Simulation summary

Cl adsorbed on clean Si(111)-2×2 (adatom and rest-atom structure), 1.3 atoms/nm², removal of one surface atom as SiCl(g), surface area of 1.53 nm² per cell | HSE06//r2SCAN+rVV10 (remark: not checked against measurements; an upper bound) | E_removal (easiest site found, any ligands from the surface) 5.84 eV
H* on Al-terminated Al3Ti(110) with I preadsorbed at a coverage of 8.6 nm⁻², in-plane cell area 1.4 nm² | rev-vdW-DF2 (remark: the surface itself rearranges; the layer rearranges into a lower form than its reference; an adsorbed state may be short-lived; the search may have missed a lower arrangement of the layer; may include a further rebuilding of the surface) | sum of net atomic Bader charges over the adsorbate -0.83 e | adsorption-induced work function change 0.01 eV | harmonic ν_max of the adsorbate 1335 cm⁻¹